Calculated properties

* tetragonal ordered In0.4Al0.6As (space group I-4m2, No. 119), external pressure of 2 GPa: hybrid DFT (HSE06) calculated electronic band gap 1.87 eV
* tetragonal TiIrCoGe (space group I-4m2, No. 119): TASK calculated electronic band gap 0.00 eV
* rhombohedral NaIrF6 (space group R-3, No. 148), +1.5% axial strain in the [1-100] direction: hybrid DFT (HSE06) calculated electronic band gap 1.82 eV
* cubic Zr3ZnC (space group Pm-3m, No. 221): hybrid DFT (HSE06) calculated electronic band gap 0.00 eV
* hexagonal ZrAgSn (space group P63mc, No. 186): hybrid DFT (HSE06) calculated electronic band gap 0.00 eV
* BaNiZnH6 (space group P-6m2): r2SCAN+rVV10 calculated electronic band gap 0.00 eV
* Mn2Al (space group Fmmm): DFT (PBEsol) calculated electronic band gap 0.00 eV
* trigonal ordered Zn0.5Hg0.5Se0.5Te0.5 (space group P3m1, No. 156), under biaxial strain of -1.5% in the (001) plane: B1WC calculated electronic band gap 0.41 eV